compound, space group, system, theory, average DOS within approximately ±0.2 eV of the Fermi level [states/eV per atom], spin polarization P close to the Fermi level [%], largest single-site spin moment (m_max) [Bohr magnetons]
cubic Laves phase EuRh2, -, -, PBEsol+U, 1.390, 46.36, 6.690
Cr2PdTe6, P-31m, -0.5% uniaxial strain along [11-20], OFR2, 0.408, 29.60, 2.870